Computed values

[r2SCAN+rVV10 shifted to the HSE06 gap] ErH2I4Tm (P-6m2, No. 187) (remark: 4f levels left out): photon energy hν at the 1 per micron onset of direct absorption = 4.14 eV, calculated blueshift of the absorption onset from the bandgap = 0.47 eV, photon energy hν at the 10 per micron onset of direct absorption = 4.21 eV, direct optical absorption coefficient α at λ = 589 nm = 0.00 per μm, η_max of an ideal 0.5 μm thick solar cell (direct transitions only) = 0.0 %